First-principles data

Within PBEsol, Lu2AgC (R-3m) is found to have a lowest optical phonon frequency at Γ (imaginary shown as negative) of 77.07 cm⁻¹. Within r2SCAN, MgS2 (Pa-3) (+2% biaxial strain in the (001) plane) is found to have a lowest optical phonon frequency at Γ (imaginary shown as negative) of 125.6 cm⁻¹, an average κ_L at 300 K of 9.684 W/mK and an average lattice thermal conductivity of the isotopically pure crystal at 300 K of 9.916 W/mK.